Simulation summary

reaction Ta(N(CH3)2)4(NH3)* → Ta(HN(CH3)2)(N(CH3)2)3(NH2)* on N-terminated ε-TaN(10-11) by rev-vdW-DF2 (remark: a reactant or product has no intact minimum; further bonds break past the saddle) => N-H distance in the transition state (breaking bond) 1.26 Å, N-H distance in the transition state (forming bond) 1.35 Å, magnitude of the transition state's imaginary frequency (rigid slab) 1245 cm-1, net Bader charge on the adsorbate in the transition state -0.06 e, zero-point correction to the forward barrier -0.15 eV